First-principles data

PBEsol gives HfO2 (P21/c) (baddeleyite structure, axes a < b < c, β = 100°, in biaxial tension in (010), equal strains in the plane, free along its normal) (remark: not checked against measurements; in r2SCAN an instability sets in before the peak) an ideal biaxial tensile strength σid (first peak in true stress) of 15.9 GPa and an engineering strain at the ideal biaxial strength of 6.6 %.

r2SCAN predicts that fluorine incorporated in place of oxygen in an amorphous oxide of In, Ga and Zn in the atomic ratio 2:1:1 (charge -1, as a fluoride ion, with two electrons trapped near it, with F bonded to Zn at 1.99 Å, Zn at 2.12 Å, In at 2.30 Å) (remark: a learned potential made the glass; in a larger cell the conduction band may take its electrons) has an ω_max of the defect (harmonic, host fixed) of 363 1/cm and a Bader charge on that F atom of -0.81 e.

ωB97M-V//PBE0-D3(BJ) predicts that the gas-phase reaction ZrCl3Br → ZrCl2Br + Cl (remark: not checked against measurements) has a bond dissociation enthalpy at 298 K of 471.9 kJ mol⁻¹, a reaction Gibbs free energy at 298 K and 1 bar of 430 kJ mol⁻¹, a reaction Gibbs free energy at 500 K and 1 bar of 401 kJ mol⁻¹ and a reaction Gibbs free energy at 700 K and 1 bar of 372 kJ mol⁻¹.

PBEsol on HSE06 geometries gives a titanium-site vacancy (VTi) in anatase O2Ti (0 charge state, S = 1, near-C1 symmetry) (remark: such values missed their lab check; the state is in doubt; not corrected for spin contamination; values under 150 MHz may be the supercell's) a ZFS parameter D (spin-spin only) of 48123 MHz and a magnitude of the transverse zero-field splitting from dipolar spin-spin coupling alone of 100 MHz.

PBE0-D3(BJ)//ωB97X-D3(BJ) predicts that gaseous SiHFBr2 (name: dibromofluorosilane) has a VIE of 10.81 eV and an adiabatic ionization potential of 10.43 eV.

HISS + transition-state theory with a kT/h prefactor predicts that a Si dangling bond (backed by two N and one O) near the interface of SiO2 on Si3N4 (0.7 Å into the amorphous Si3N4 from interface 2, total charge 0, reaction: Si-H → bare Si + H on a nearby anion) (remark: one path at one site in one model; more than one step, with one saddle converged; not checked against measurements) has a log10(kf/s⁻¹) with zero-point energy correction at 125 °C of -21.1, a log10(kf/s⁻¹) with zero-point energy correction at 400 °C of -6.9, a zero-point-corrected log10 of the reverse reaction rate in s⁻¹ at 125 °C of -10.1 and a zero-point-corrected log10 of the reverse reaction rate in s⁻¹ at 400 °C of -0.5.

HSE06 on r²SCAN geometries predicts that an O atom (bonded to 2 In and 1 Ga at 1.87 to 2.07 Å) in a-In–Ga–Zn–O with cation ratio In:Ga:Zn = 1:3:2 (defect-free quenched configuration #7) (remark: such values missed their lab check; a learned potential made the glass) has a ¹⁷O quadrupole coupling C_Q (eQV_zz/h) of 5.57 MHz.

ωB97X-D3(BJ) gives gaseous Zn(SH)2 (name: bis(sulfanyl)zinc) a Hirshfeld charge on Zn of 0.45 e and a Hirshfeld charge q(SH) of each sulfanyl ligand of -0.23 e.